Calculated properties

| crystal | case | functional | remark | result |
|---|---|---|---|---|
| free-standing slab model of the anatase (I41/amd) TiO₂ (112) surface containing 6 cation layers | adsorbate density 1 HF/29 Å² on each face | one-shot HSE06 on r²SCAN+rVV10 orbitals and geometries | this method missed its lab check; sensitive to the arrangement of H; the k-mesh can miss a band edge | average bulk-referenced IP of the two surfaces 8.98 eV |
| unsupported (111) nanosheet comprising 8 cationic layers of orthorhombic Pca21-HfO₂ | c-axis polarization, 4 H₂O added to each side of the slab, in-plane cell area 45 Å² | one-shot HSE06 on r²SCAN+rVV10 orbitals and geometries | this method missed its lab check; some molecules are loosely bound and turn easily; sensitive to the arrangement of H; the k-mesh can miss a band edge | ionisation energy I from bulk E_v at the surface with positive bound charge 5.03 eV; IP (bulk VBM, P⁻ surface) 8.22 eV |
| unsupported (111) nanosheet comprising 2 cationic layers of orthorhombic Pca21-ZrO₂ | polar direction c, 46 Å² surface cell with 1 H⁺ attached to the negative face and 1 OH⁻ to the positive face | HSE06 on r²SCAN+rVV10 geometries | not checked against measurements; sensitive to the arrangement of H; the k-mesh can miss a band edge | ionization energy at the positive polar face 7.26 eV; ionisation energy at the polarisation's negative face 6.92 eV; EA of the positively polarized surface 2.14 eV; electron affinity (negative polarization face) 1.79 eV; calculated E_gap (counting any surface states) 5.12 eV |
| c-CeO₂(111) (fluorite, Fm-3m, free-standing slab, 5 cation layers) | per face and per 51 Å² cell: 1 O exchanged, each for 2 F | r²SCAN+rVV10 | the same calculation in HSE06 missed its lab check; the k-mesh can miss a band edge | average bulk-referenced IP of the two surfaces 7.83 eV |
| unsupported 4-cation-layer slab model of the rutile (P42/mnm) SnO₂ (110) surface | 2×1 surface supercell (43 Å²), each surface carrying 2 substitutional NH on O sites | r²SCAN+rVV10 | not checked against measurements; sensitive to the arrangement of H; the k-mesh can miss a band edge | ionization energy averaged over both surfaces 5.92 eV; electron affinity χ (two-surface average) 4.55 eV; calculated E_gap (counting any surface states) 1.37 eV |
| substrate-free film of 5 cation layers cut parallel to (100) from crystalline GeO₂ of the α-PbO₂ structure type (Pbcn) | clean slab, indexed to a 4.3 × 5.3 × 4.8 Å bulk cell | r²SCAN+rVV10 | the same calculation in HSE06 missed its lab check; the k-mesh can miss a band edge | average bulk-referenced IP of the two surfaces 9.29 eV |
| free-standing (111) slab of monoclinic (P21/c) Hf₀.₅Zr₀.₅O₂ with 5 cation layers | alternating Hf/Zr layers, coverage of 6 H₂O per 49 Å² surface cell on each side | one-shot HSE06 on r²SCAN+rVV10 orbitals and geometries | not checked against measurements; some molecules are loosely bound and turn easily; sensitive to the arrangement of H; the k-mesh can miss a band edge | ionization potential (IP) at the face with the higher vacuum level 6.89 eV; surface ionization potential on the side where the vacuum level lies lower 6.85 eV; depth of the conduction band minimum below the higher of the two surface vacuum levels 1.27 eV; electron affinity (EA) on the lower-vacuum-level side 1.23 eV; calculated E_gap (counting any surface states) 5.62 eV |
| free-standing (01-11) film of 6 cation layers cut from hexagonal (P-3m1) La2O3 | 2×1 slab supercell, top and bottom each binding 5 HF per 55 Å² cell, (hkl) in the 3.9 × 3.9 × 6.1 Å setting | one-shot HSE06 on r²SCAN+rVV10 orbitals and geometries | not checked against measurements; sensitive to the arrangement of H; the k-mesh can miss a band edge | ionization energy averaged over both surfaces 6.74 eV; electron affinity χ (two-surface average) 1.16 eV; calculated E_gap (counting any surface states) 5.58 eV |